Simulation summary

## CoCuSbP (#156), -1% biaxial strain parallel to (11-20)
SevenNet-0 (machine-learned potential) results
energy relative to the unstrained cell: 1.359 meV/atom
mean in-plane stress, positive in tension: -1.405 GPa

## Zr2SSe2Te, two-dimensional crystal, biaxially strained in plane by -1%
PBEsol results
energy relative to the unstrained cell: 1.832 meV/atom
mean in-plane stress, positive in tension: -0.690 N/m